Simulation summary

Crystal & Case & Theory & Isotropic ¹¹B hyperfine coupling a [MHz] & Axial ¹¹B hyperfine coupling b (A∥ = a + 2b) [MHz] & Quadrupole coupling eQVzz/h of ¹¹B [MHz] & Net spin on the atom (in its Voronoi cell) [electrons] \\
\hline
cubic boron nitride & B-site vacancy (V$_\text{B}$), charge -2, spin 1/2, about C3v symmetry, nucleus: B with 4 N at 1.56 Å, 3.83 Å from the atom with the most spin, mean of 3 alike & DD-PBE0 on HSE06 geometries & 1.80 & 0.84 & 0.06 & 0.004 \\